Computed values

Measurements on CuB2O4 (I-42d) find an optical gap of 3.8 eV (onset of charge-transfer absorption; weaker crystal-field absorption at 1.35-2.5 eV). CuB2O4 (copper(II) metaborate) (space group I-42d, No. 122) was studied in DFT-HSE06, where its calculated Eg equals 3.8 eV. Within r²SCAN+rVV10, Cs2Tl2NiSn2Te9 (space group Fmmm) is found to have a net magnetization of 0.0 Bohr magnetons per atom. Within DFT-r2SCAN, Mg3Nb2N5 (space group C2/m, No. 12) is found to have a shear elastic modulus of 162 GPa and an E of 389 GPa. The (10-17) face of yttrium hypocarbide electride (space group R-3m, No. 166) was studied in r²SCAN+D4, where its γ_surf equals 1.1 J/m^2. Within r²SCAN, with independent particles, Sc3Ir4In (space group Im-3m) is found to have an optical constant k of the film at 365 nm of 1.64 and a thin-film refractive index (n) at λ = 365 nm of 2.99. ordered W0.5Mo0.5S2 (space group Pmmn, No. 59) (temperature: 300, mass of: Mo, mass: 183.8) was studied in Boltzmann equation in r²SCAN+rVV10, with Mo's mass set to 183.8, where its relative coherence contribution to the lattice thermal conductivity at 300 K (BTE, r2SCAN, one element's mass changed) equals 0.14 %, its r2SCAN BTE 4ph share of heat-carrying phonon scattering at T = 300 K with mass substitution on one element equals 2.8 %, its κ-weighted median phonon MFP at 300 K with mass substitution on one element (Boltzmann transport, r2SCAN meta-GGA) equals 213.7 nm, its lattice thermal conductivity along the a axis at 300 K from the Boltzmann transport equation in r2SCAN with the atomic mass of one element changed equals 119.78 W/(m·K), its κl,b (300 K, BTE, r2SCAN, mass substitution on one element) equals 2.09 W/(m·K) and its phonon thermal conductivity in the c direction at 300 K from the BTE with r2SCAN force constants and one element assigned a different mass equals 114.59 W/(m·K). Within DFT-r2SCAN, K12Al2O5 (space group F-43m) is found to have a calculated density of 1.03 g/cm³, a decomposition energy ΔEd (compound minus competing phases) of 82 meV/atom, an E_coh of 2.97 eV/atom and a DOS at EF of 0.24 per eV per atom. The (10-10) surface of VW4 (space group R-3m) was studied in DFT-r2SCAN, where its work function equals 4.2 eV. The (001) face of TeSe2 (space group P2/c, No. 13) was studied in DFT-r2SCAN, where its γ_surf equals 0.0 J/m^2. RbSc2NbO6 (space group C2/m, No. 12) was studied in PBE0, where its calculated Eg equals 6.0 eV. Within DFT-r2SCAN, Cu2Ta4O11 (space group Ama2, No. 40) is found to have a calculated density of 8.10 g/cm³, a decomposition energy ΔEd (compound minus competing phases) of 61 meV/atom and an E_coh of 6.74 eV/atom. Within DFT-r2SCAN, Ti2O2N (space group Pmmn, No. 59) is found to have a net magnetization of 0.0 Bohr magnetons per atom. Within r²SCAN+rVV10, BiSbTe3 (space group C2/m, No. 12) is found to have a calculated density of 6.88 g/cm³, a decomposition energy ΔEd (compound minus competing phases) of 10 meV/atom and an E_coh of 2.76 eV/atom. ZrNbRu4InSn (space group P4/mmm, No. 123) was studied in r²SCAN+rVV10, where its formation enthalpy equals -0.5 eV/atom. Within Boltzmann equation in r²SCAN, Ni2GeO4 (nickel orthogermanate) (space group Fd-3m, No. 227) (temperature: 300) (remark: without scattering by spins) is found to have a BTE-calculated mean phonon thermal conductivity κph at 300 K using the r²SCAN functional of 34.32 W/(m·K), a lowest directional κL at 300 K (r2SCAN) of 34.3 W/(m·K) and a ratio of κL in the most conductive direction to that in the least conductive at 300 K (Boltzmann transport, r²SCAN) of 1.00. Pd3AuO4 (space group Cmmm) was studied in DFT-r2SCAN, where its net magnetization equals 0.0 Bohr magnetons per atom.